Computed values

We ran transition-state theory on ωB97M-V//PBE0-D3(BJ) on the gas-phase reaction As(NMe2)3 → AsH(NMe2)2 + MeN=CH2 (remark: not checked against measurements) and found that its log10 of the high-pressure rate constant in s⁻¹ (200 °C) is -22.7, its log10 of the high-pressure rate constant in s⁻¹ (300 °C) is -16.3 and its log10 of the high-pressure rate constant in s⁻¹ (400 °C) is -11.8.
When the gas-phase reaction TeH(nPr) → Te + C3H8 is calculated with transition-state theory on PBE0-D3(BJ) (remark: not checked against measurements; the products need a change of spin), the log10 of the high-pressure rate constant in s⁻¹ (200 °C) is -4.2, the log10 of the high-pressure rate constant in s⁻¹ (300 °C) is -1.2 and the log10 of the high-pressure rate constant in s⁻¹ (400 °C) is 1.0.